Simulation summary

compound  symmetry  theory  result
Ba1 Cu2 O2  I-42d, no. 122  DFT (r2SCAN)  calculated minimum vertical gap between the valence and conduction bands 2.07 eV
Bi2 Fr4 Sn1 Te1  Cm, no. 8  hybrid DFT (HSE06)  calculated bandgap 0.83 eV